* SnO2 in P3221, #154: HSE06+BSE RI at 589 nm (incl. excitons) 2.175; vs measured: SnO2 (P42/mnm): refractive index = 2 (at 589 nm)
* NiAl2S4 in C2/m, #12: rVV10 computed E_gap 0.33 eV
* InFeBr6 in P-1, #2: hybrid DFT (HSE06) (remark: doubtful: the result may have an error that comes from the set-up or the analysis) highest spin moment of any atom 4.090 Bohr magnetons
* MgYScPt2 in I-4m2, #119, +1.5% biaxial strain in the (001) plane, other dimensions held: DFT (PBEsol) (remark: without LO-TO splitting) highest optical phonon frequency at Γ 332 1/cm
* BaSrSi in Pnma, #62: DFT-LDA (remark: without LO-TO splitting) highest optical phonon frequency at Γ 224 1/cm
* Nb5Zn in Cmmm, #65: DFT (r2SCAN) volumetric mass density 8.448 g/cm³, mean nearest-neighbour distance 2.798 Å, unit-cell parameter a 4.500 Å, lattice parameter b 13.50 Å, cell length c 3.430 Å, average distance from Nb to its 8 nearest neighbors 2.828 Å
* BaSr3Zn2 in P4mm, #99: BEEF-vdW atomic volume 39.7 A^3/atom
* BaAu2SiTe3Se in Cm, #8: hybrid DFT (HSE06) computed lowest direct bandgap 1.280 eV, harmonic average of the effective mass of holes over crystal directions 0.423 m₀
* InSnBi in F-43m, #216: DFT (PBEsol) atomic volume 32.7 A^3/atom
* InFeB2O6 in R-3, +2% uniaxial strain along [11-20]: DFT (PBEsol) (remark: not the ground state) highest spin moment of any atom 3.970 Bohr magnetons, ΔE vs. the undeformed cell 2.944 meV atom⁻¹, longitudinal stress in uniaxial tension (+) or compression (−) 4.869 GPa
* Zr2PtSi2 in P4/mbm, #127: PET-OMat-S (machine-learned potential) atomic volume 17.0 A^3/atom
* GaSi2Ge in R3m, #160: TM (remark: doubtful: it includes the strain energy of another functional's geometry) formation energy per atom 0.28 eV/atom
* VCo in Cmmm, #65: SevenNet-l3i5 (machine-learned potential) (remark: doubtful: it relaxed to a cell whose proportions differ from the given one's by over 8%) lowest zone-center optical phonon frequency (negative if imaginary) 123.8 1/cm
* BaO in P42/mnm, #136: TASK computed E_gap 3.84 eV; vs measured: BaO (phase not stated): band gap = 3.98 eV (2 K, direct, at X)
* TaGaF6 in Fm-3m, #225: DFT (PBEsol) static dielectric constant ε0 9.6
* ScIn3GaN5 in R3m: MS2 harmonic average of the effective mass of holes over crystal directions 0.520 m₀
* AuIn2Ag2Sb in R-3m, #166: LDA (VWN) D(E) averaged from about 0.2 eV below to about 0.2 eV above EF 0.352 states/eV per atom
* CsK4H5 in C2/m, -1% biaxial strain in the (001) plane: DFT (r2SCAN) lowest zone-center optical phonon frequency (negative if imaginary) 45.80 1/cm, mean clamped-ion dielectric constant 2.681, polarization-averaged long-wavelength refractive index 1.637
* VPd in P4/mmm, #123: DFT-LDA elastic stiffness constant C13 169.1 GPa, elastic stiffness constant C33 382.9 GPa, elastic stiffness constant C44 145.4 GPa, Poisson's ratio (Voigt–Reuss–Hill average) 0.295, speed of sound (longitudinal, polycrystalline) 6.307 km s⁻¹, transverse acoustic velocity vT in polycrystalline form 3.403 km s⁻¹
* Cd3SnSe4 in I-42m, #121: hybrid DFT (HSE06) volumetric mass density 5.133 g/cm³, mean nearest-neighbour distance 2.698 Å, unit-cell parameter a 6.308 Å, cell length c 12.55 Å, average distance from the Sn site to its 4 nearest neighbors 2.893 Å
* Sc2S2Te in Immm, #71, +1.5% biaxial strain in the (100) plane: DFT (r2SCAN) lowest zone-center optical phonon frequency (negative if imaginary) 54.86 1/cm, mean clamped-ion dielectric constant 8.581, polarization-averaged long-wavelength refractive index 2.929
* PbSn in P-6m2, #187: HSEsol computed E_gap 0.00 eV
* Pt4AlGa3Ge4 in P-43m, #215: PET-OMat-S (machine-learned potential) atomic volume 18.2 A^3/atom
* Y2AgO2 in Fmmm, #69: DFT (PBEsol) atomic volume 17.7 A^3/atom